Calculated properties

InAlTe3 in Cmc21; MACE-MPA-0+D3(BJ) (machine-learned potential); atomic volume: 31.5 Å^3/atom
ZnBeGe2As4 in I-4, tetragonal; r2SCAN+D3(BJ)-ATM; atomic volume: 20.9 Å^3/atom